formula & system & functional & shortest O–Hf bond length [Å] & maximum O–Hf bond length [Å] & O–Si bond length to the adsorbate [Å] \\
\hline
monoclinic HfO2(-111) hydroxylated to 2.3 bridged and 2.3 terminal OH groups/nm² & surface O atom (bonded to 3 Hf, and to Si of the adsorbate; 1.0 Å below the adsorbate-free surface's top heavy atom) beside intact adsorbed SiH2(NHtBu)2, coverage 0.76 per nm² & r2SCAN+rVV10 & 2.27 & 2.41 & 1.73 \\